Computed values

GaAlNAs (P2221); GGA-PBEsol (remark: doubtful: it includes the strain energy of another functional's geometry); formation energy from the elements: -0.37 eV per atom
CaZn₅B₂N₆ (I4/mmm); GGA-PBEsol (remark: doubtful: it includes the strain energy of another functional's geometry); formation energy from the elements: -0.41 eV per atom
ordered NiGe₀.₅Si₀.₅ (Pmm2); DFT-LDA (remark: doubtful: it includes the strain energy of another functional's geometry); formation energy from the elements: -0.37 eV per atom
CoCuGe₂ (Pmn2₁); r²SCAN; formation energy from the elements: 0.05 eV per atom
BaSrZrSnO₆ (F4̄3m); MACE-MPA-0 (machine-learned potential); formation energy from the elements: -2.87 eV per atom
ordered WGe₀.₇₅Si₁.₂₅ (Amm2); PET-OMat-S (machine-learned potential); formation energy from the elements: -0.15 eV per atom
ordered Sc₀.₅Ga₀.₅N (R3̄m); DFT-LDA; formation energy from the elements: -1.31 eV per atom
ReWS4 (Pm); SevenNet-l3i5 (machine-learned potential) (remark: doubtful: it includes the strain energy of another functional's geometry); formation energy from the elements: -0.60 eV per atom